First-principles data

compound  symmetry  system  theory  remark  formation energy [eV per atom]  experiment
PdSeS  Pca2₁, orthorhombic  -  GGA-PBE  doubtful: it includes the strain energy of another functional's geometry  -0.24  -
Na₂PdAs₂  Cmcm, orthorhombic  -  GGA-PBE  -  -0.44  -
Ge2Si3  C2/m  -  PET-OMat-S (machine-learned potential)  -  0.01  -
ordered YGa₀.₅Sc₄.₅N₆  C2/m, monoclinic  -  MACE-MPA-0+D3(BJ) (machine-learned potential)  -  -1.86  -
ordered InSe₀.₇₅S₀.₂₅  Pm-3m, cubic  -  r2SCAN+rVV10  -  -0.56  -
ordered Sc₀.₈In₀.₂N  C2/m, monoclinic  -  LDA  doubtful: it includes the strain energy of another functional's geometry  -1.83  -
PtSeTe  P-3m1, trigonal  -  PET-OMAD-S (machine-learned potential)  -  -0.38  -
KScSn2O6  Pmm2  -  PW91  -  -2.01  -
NbNBr  P3m1  -  PBE+D3(BJ)  -  -0.56  -
zinc-blende ZnO  -  -  MACE-MPA-0 (machine-learned potential)  -  -1.57  ZnO (P63mc): formation enthalpy -348 kJ/mol (298 K)
Pb₃SnO₄  Pmm2, orthorhombic  isolated sheet, layer count 1  rev-vdW-DF2  -  -1.23  -
PdTe₂  Pa-3, cubic  -  r2SCAN+rVV10  doubtful: it includes the strain energy of another functional's geometry  -0.31  PdTe2 (P-3m1): formation enthalpy -75.75 kJ/mol, or -0.2617 eV/atom (298.15 K, solution calorimetry)